DFT results

Zr4Sb2AsP (#164), neutral vacancy on the zirconium sublattice (3-fold site), 32-atom cell, from the pure elements
functional: HSE06
remark: doubtful: it includes the strain energy of another functional's geometry
formation energy: 4.05 eV

MgLaAu4Zn2 (#166), neutral vacancy on the lanthanum sublattice, 32-atom cell, from the pure elements
functional: LDA
remark: doubtful: it includes the strain energy of another functional's geometry
formation energy: 4.63 eV

Mg2Cd2S3Se (#65), neutral vacancy on the sulfur sublattice (next to 2 Cd and 4 Mg), 32-atom cell, from the pure elements
functional: r2SCAN
formation energy: 3.81 eV

Y5AgCu2 (I4/mcm), neutral Y vacancy (12-fold site), 32-atom cell, from the pure elements
functional: r2SCAN+SOC
remark: doubtful: it includes the strain energy of another functional's geometry
formation energy: 1.88 eV

FePd2Ni5 (#139), neutral vacancy on the nickel sublattice (next to 4 Fe and 8 Ni), 32-atom cell, from the pure elements
functional: MACE-MPA-0 (machine-learned potential)
formation energy: 1.72 eV

Mg4La2RhAg (#38), neutral silver self-interstitial, 32-atom cell, from the pure elements
functional: HSE06
remark: doubtful: it includes the strain energy of another functional's geometry
formation energy: 0.52 eV

Sn2Ge3 (#80), neutral germanium on the tin site, 30-atom cell, Sn-rich
functional: TPSS
remark: doubtful: it includes the strain energy of another functional's geometry
formation energy: -0.16 eV

Mg2ZnSb2 (#156), neutral magnesium on the zinc site, 45-atom cell, from the pure elements
functional: r2SCAN+D3(BJ)+SOC
remark: doubtful: it includes the strain energy of another functional's geometry
formation energy: -0.83 eV

Ti3NbC2N2 (Pm), neutral Ti vacancy (site 2 of 4), 32-atom cell, from the pure elements
functional: OFR2
remark: doubtful: it includes the strain energy of another functional's geometry
formation energy: 4.33 eV

Ag10In3SnSb2 (#6), neutral vacancy on the silver sublattice (site 1 of 10), 32-atom cell, from the pure elements
functional: PBEsol
formation energy: 0.55 eV

Mg3Sc4Hf (P4/mmm), neutral Sc-on-Mg antisite (site 1 of 2), 32-atom cell, from the pure elements
functional: r2SCAN
formation energy: 0.35 eV

InGa4AsSb4 (#8), neutral arsenic self-interstitial, 30-atom cell, from the pure elements
functional: LDA
remark: doubtful: it includes the strain energy of another functional's geometry
formation energy: 2.26 eV